Computed values

formula; case; method; remark; log10 θ_eq of the intact molecule at 250 °C, neglecting reactions
methylated amorphous SiO₂ as a model for SiOCH, with 2.8 Si–CH₃ nm⁻² and 1.4 OH nm⁻²; pivalic acid adsorbed, 1.45 nm² cell, gas at 10 Pa; transition-state theory on HSE06-D3(BJ)//r²SCAN+rVV10; "not checked against measurements; one patch of a glass that a learned potential made; the slab may have a lower form"; -5.4
amorphous Si₃N₄ film surface with NH₂ and NH site densities of 4.3 and 4.3 nm⁻², respectively; isopropoxodimethylaluminium adsorbed, 1.16 nm² cell, gas at 10 Pa; transition-state theory on HSE06-D3(BJ)//r²SCAN+rVV10; "not checked against measurements; one patch of a glass that a learned potential made; the slab has a lower form"; 0.0
bare Ru(0001) surface; "trimethylaluminium adsorbed on a full inhibitor layer of acetic acid (bound by AcOH → C2H3O2* + ½ H2; 7.6 per nm²), 1.57 nm² cell, gas at 10 Pa"; transition-state theory on optB88-vdW//r²SCAN+rVV10; "not checked against measurements; the inhibitors move aside, over an unknown barrier; with estimated vibrations"; -6.4